First-principles data

O6 Si2 Ti1 (space group C2, No. 5)
functional: r²SCAN
total (electronic + ionic) dielectric constant: 5.4

alpha-quartz silicon(IV) oxide, +3% biaxial strain in (0001), no Poisson relaxation
functional: PBE
total (electronic + ionic) dielectric constant: 4.5
observed: unstrained SiO2 (quartz, P3121): static permittivity = 4.5 (approximate)